At the r2SCAN0 level, AgSbSiO5 (C2/c) shows a calculated band gap of 4.21 eV.

At the r2SCAN+rVV10 level, the (001) surface of Fe5Al6 (I4/mmm) shows a work function of 3.50 eV.

According to r2SCAN+U, the (013) surface plane of BaNd2NiO5 (Immm) has a surface energy of 0.96 J/m².

At the r2SCAN meta-GGA level, skutterudite Sn3Ir2Se3 (R-3) shows a bulk modulus of 104 GPa.